We ran r2SCAN meta-GGA on a (311)-oriented surface of beta-Mg2Si (d_slab = 11.4 Å) and found that its surface energy σ is 1.29 J/m2.